{"formula": "cleavage of SiH₄* into SiH₃* + H* on a NbSi₂(101̄2) slab terminated by Si and pre-covered by 3.9 N(CH₃)₂ per nm²", "case": "surface cell area 1.53 nm²", "xc": "harmonic transition-state theory on rev-vdW-DF2", "remark": "this method missed its lab check on clean surfaces' barriers; the layer rearranges into a higher form than its reference, and a lower one may exist", "log10(k_rev/s⁻¹) at 300 °C, per site at unit coverages": 8.3}
{"formula": "α-cristobalite SiO₂(101) surface with 4.9 single silanol groups per nm²", "case": "band of the O-H stretch of OH bonded to Hf and Si (one mode per cell) at the reacting site before the step Hf-O-H* + ZnEt2 → Hf-O-ZnEt* + C2H6 (earlier: HfCl4 binds at O-H and loses Cl as HCl, then H2O replaces the grafted group's Cl with OH, releasing HCl (three times)), cell area 1.6 nm²", "xc": "r2SCAN+rVV10", "d_avg of the bonds involved in the stretching mode [Å]": 0.969, "bond-parallel Cartesian force constant k_∥ between the two bonded atoms [eV/Å²]": 46.2}
{"formula": "amorphous In-Ga-Zn oxide (In:Ga:Zn = 1:1:2)", "case": "In atom (with a share of the trapped electrons; neighbours O at 2.14, 2.24, 2.25 and 2.50 Å; nearest metal Zn at 2.92 Å; 3.23 Å from the defect) at interstitial H (charge -1; as a hydroxyl; nearest metals Zn at 2.4 Å, Zn at 2.5 Å, Zn at 2.5 Å, Ga at 2.5 Å and Zn at 2.9 Å)", "xc": "HSE06 on r2SCAN geometries", "remark": "such values missed their lab check, which had only other elements; a learned potential made the glass; it may ionize in a larger cell; metals trap two of the electrons, and in HSE06 such forms are almost never as stable as charge +1", "¹¹⁵In C_Q [MHz]": -302, "quadrupolar asymmetry": 0.29}
{"formula": "wurtzite AlN", "sg": "P63mc", "case": "Zr on Al's site next to interstitial H, charge -1, spin 1/2, about Cs symmetry, nucleus: N with 3 Al at 1.81 to 1.90 Å and 1 Zr at 2.09 Å, 2.09 Å from the atom with the most spin, mean of 2 alike", "xc": "HSE06", "local p-channel spin population (PAW-sphere projection) [electrons]": 0.011}
{"formula": "polar orthorhombic Hf₀.₅Zr₀.₅O₂ (space group Pca2_1) with 3.12% of the cations replaced by Sr and 3.12% by W", "case": "zero stress, one Hf₁₅Zr₁₅SrWO₆₄ SQS supercell, coherent switching, oxygen moving across the cation planes, Pbcm pathway", "xc": "r2SCAN+rVV10", "remark": "this method missed its lab check; real films switch at far lower fields", "E_c,int from the path's maximum slope, forward direction [MV/cm]": 16.0, "intrinsic switching field from the maximum slope of the energy path, backward [MV/cm]": 17.4}
{"formula": "hydroxylated monoclinic ZrO2(001), with 7.5 bridging OH per nm²", "case": "N atom (in C12H29N3Ta; bonded to 2 C and Ta) of the adsorbed product of the step O-H* + Ta(NtBu)(NEt2)3 → O-Ta(NtBu)(NEt2)2* + HNEt2, coverage 0.93 per nm²", "xc": "r2SCAN on r2SCAN+rVV10 geometries", "remark": "the product may have lower forms", "ground-state partial charge on N from Bader analysis [e]": -1.23, "atoms-in-molecules (AIM) charge on N with the core vacancy present and its charge counted [e]": -1.18, "adsorbate Bader electron gain in the core-hole state (overstates charge transfer)": 0.18}
{"formula": "the transition state of the gas-phase ligand exchange Nb(CH3)3Cl2 + SiH3N(CH3)2 → Nb(N(CH3)2)(CH3)2Cl2 + SiH3CH3", "case": "singlet path", "xc": "ωB97X-D3(BJ)", "r_Si–C (forming bond) [Å]": 2.13, "Mayer bond order of the incipient Si···C bond": 0.61}
{"formula": "amorphous In-Ga oxide (In:Ga = 3:1)", "case": "O atom (neighbours In at 2.03 Å (which has 4 O), In at 2.18 Å (5 O), In at 2.20 Å (5 O); 2.93 Å from the defect) at an O vacancy (charge +1; the missing O was bonded to 2 In and 1 Ga; nearest metals Ga at 1.7 Å, In at 2.3 Å, In at 2.4 Å, In at 3.1 Å and Ga at 3.5 Å)", "xc": "r²SCAN", "remark": "a learned potential made the glass; this form is never the stable one in HSE06", "integrated s spin density within the atom's PAW sphere [electrons]": 0.004, "l = 1 projected spin population in the atom's PAW augmentation sphere [electrons]": 0.054}
{"formula": "diamond cubic Si", "sg": "Fd-3m", "case": "vacancy of Si next to interstitial Li, charge +1, spin 1, about C3v symmetry, nucleus: Si with 3 Si at 2.35 to 2.36 Å, 3.93 Å from the atom with the most spin", "xc": "r2SCAN on HSE06 geometries", "net spin within the atom's Voronoi cell [electrons]": -0.095}
{"formula": "a single Cu adatom on Al(111) with Ge in a quarter of its top layer", "xc": "r2SCAN+rVV10", "remark": "the adatom is metastable, as it's lower once it enters or rearranges the surface; the added element's arrangement is assumed", "energy change when the adatom swaps with a surface atom [eV]": -1.178}
{"formula": "gallium nitride (GaN)", "case": "Cd substitutional on Ga paired with a Cd substitutional on Ga (Cd_{Ga}–Cd_{Ga}), charge +1, spin 3/2, about C1 symmetry, nucleus: N with 2 Ga at 1.90 to 1.91 Å and 2 Cd at 2.14 to 2.17 Å, with the most spin", "xc": "r2SCAN on HSE06 geometries", "remark": "in a test radical the isotropic part was over 25% off the all-electron value", "¹⁴N Fermi contact hyperfine constant [MHz]": 11.0, "¹⁴N dipolar HFCC A_dip (A∥ = A_iso + 2A_dip) [MHz]": 5.68}
{"formula": "oxygen vacancy near the interface of germanium (001) with Al₂O₃", "case": "in amorphous Al₂O₃, 0.4 Å from interface 1 (Al₂O₃ on the top Ge(001) surface), site bonded to 1 Al and 2 Ge", "xc": "HSE06", "remark": "one site in one model; includes a wider rearrangement of the stack; the carrier is trapped on other atoms nearby; its rebonding leaves an atom further out short of a bond; not converged with the cell's size; this method missed its lab check", "effective correlation energy U (negative for negative-U behavior), charge state -1 [eV]": -0.58}
{"formula": "amorphous tin zinc oxide (Sn:Zn = 2:1 in atomic ratio) with interstitial hydrogen", "xc": "DD-PBE0", "remark": "a learned potential made the glass; not checked against measurements; in r2SCAN it would probably ionise first at most sites; a larger cell would probably lower r2SCAN's barrier at some sites", "SD over sites of the lowest one-hop barrier, H moving among the metal atoms, q = -1 [eV]": 0.32}
{"formula": "GeSe₂ in non-crystalline form", "case": "one CO molecule, most stable location in one simulation box, center-to-nearest-atom distance in undisturbed glass: 3.41 Å, shortest contact: C···Se 3.16 Å", "xc": "rev-vdW-DF2 on r2SCAN+rVV10 geometries", "remark": "not checked against measurements; a learned potential made the glass", "E_sol (vs. free gas, < 0 if bound) [eV]": -0.30}
{"formula": "4H-SiC", "sg": "P63mc", "case": "vacancy of C next to interstitial H, on the hexagonal site of C, net spin 1 μB at charge +2 and 0 μB at charge +1, in a metastable form at charge +1", "xc": "HISS", "remark": "one charge is never the lowest (negative U); such values missed their lab check", "emission bandwidth at 0 K for electron capture by a center of charge +2 [eV]": 0.40}
{"formula": "amorphous In-Ga-Zn oxide (In:Ga:Zn = 3:2:1)", "case": "O atom (neighbours Ga at 1.83 Å (which has 5 O), In at 2.07 Å (5 O), In at 2.13 Å (6 O)), defect-free, quenched sample 7", "xc": "HSE06 ΔSCF on r2SCAN geometries", "remark": "not checked against measurements; a learned potential made the glass", "O 1s XPS binding energy shift vs. the mean over O atoms in the defect-free film [eV]": 0.16}
{"formula": "substrate-free HfO₂ film with a thickness of 6 cation layers, cut parallel to the (010) plane of the polar Pca21 crystal", "case": "polar axis c, 2×1 cell, bare, doped with 1 Si for Hf per 53 Å² cell, dopants in the outermost cation layer at the face with the higher vacuum level before doping", "xc": "r2SCAN on r2SCAN+rVV10 geometries", "remark": "not checked against measurements", "solution energy with α-cristobalite consumed and monoclinic HfO₂ released [eV per Si]": -0.311, "vacuum-level offset relative to its undoped value (high-E_vac face minus low-E_vac face, labelled prior to doping) [eV]": -0.17}
{"formula": "In-Zn-O in the amorphous phase (In:Zn at. ratio 5:1)", "case": "In atom (with a share of the trapped electrons; neighbours O at 2.06, 2.22, 2.23 and 2.37 Å; nearest metal In at 2.93 Å; 1.95 Å from the defect) at an O vacancy holding one H (charge -1; as H on metal; the missing O was bonded to 3 In; nearest metals In at 1.7 Å, In at 1.9 Å, In at 2.3 Å, Zn at 3.0 Å and In at 3.8 Å)", "xc": "HSE06 on r2SCAN geometries", "remark": "such values missed their lab check, which had only other elements; a learned potential made the glass; it may ionize in a larger cell; metals trap two of the electrons, and in HSE06 such forms are almost never as stable as charge +1", "¹¹⁵In C_Q [MHz]": -199, "quadrupolar asymmetry": 0.87}
{"formula": "O-deficient, Y-doped monoclinic ZrO₂ (P21/c), 12.5% of cation sites holding Y and 3.12% of O sites empty for charge neutrality", "case": "polar-phase (001) in-plane lattice, ε_∥ = 0%, this phase in its lowest-energy epitaxial orientation, single quasirandom Zr₂₈Y₄O₆₂ supercell", "xc": "r²SCAN", "remark": "not checked against measurements; a more distorted form of the stress-free polar phase is lower", "relative energy (polar Pca2_1 film = 0) [meV per formula unit]": -34.9}
{"formula": "SrF₂ (111)", "case": "reaction SrI2* → Sr vacancy + SrI2(g) at a top Sr atom (originally bonded to 7 F), 1.29 nm² surface cell", "xc": "ωB97M-V//r2SCAN+rVV10", "remark": "not checked against measurements; a state may be metastable", "ΔE_des of the etch product [eV]": 6.38}
{"formula": "a 5-layer stack of WS2 in AbA BcB AbA BaB AcA stacking", "case": "sites lettered from the bottom, anions in capitals", "xc": "rev-vdW-DF2", "remark": "not checked against measurements; this method probably binds layers somewhat too strongly", "binding energy per interface between layers [meV/Å^2]": 22.62}
{"formula": "interface-adjacent H interstitial at the coherent Al₀.₅Ga₀.₅N/GaN(0001) heterointerface", "case": "2.7 Å into the GaN from interface 1, the Ga face, (0001), of GaN against Al0.5Ga0.5N, bonded to 1 N at charge +1, bonded to 3 Ga at charge -1, Fermi level at the VBM of GaN, against H2 molecules", "xc": "HSE06", "remark": "one site in one model; its depth differs with its charge; not checked against measurements", "defect formation energy in charge state +1 [eV]": -0.76}
{"formula": "one-electron reduction of [WOF₃(OH)(H₂O)] to [WOF₃(H₂O)₂] in water with uptake of one H⁺", "xc": "ωB97M-V/SMD//B3LYP-D4 with 12 explicit outer waters", "remark": "the method's mean absolute error on like measurements is 0.19 V", "standard half-cell reduction potential versus SHE [V]": -0.22}
{"formula": "single Au adatom on bare CoSi2(111), ending in a Si-Co-Si trilayer", "xc": "r2SCAN+rVV10", "remark": "this method missed its lab check on metal adatoms", "adatom adsorption energy E_ads (gas-phase atom as zero, negative if bound) [eV]": -4.160}